Simulation summary

formula	system	method	remark	log10 of the reverse reaction rate per site in s⁻¹ at unit coverages and 300 °C
HCOOH(a) → COOH(a) + H(a) on the Mo(321) surface with a preadsorbed chlorine density of 7.2 atoms/nm²	simulation cell of 1.11 nm² in the surface plane	harmonic transition-state theory on rev-vdW-DF2	this method missed its lab check on clean surfaces' barriers; the barrier may be too high, as the path starts above the reactants' lowest state	2.4
reaction IrCp(CO)* → Ir(Cp)* + CO* on Ir(100)	-	harmonic transition-state theory on RPBE//rev-vdW-DF2	an earlier saddle may be higher	-3.4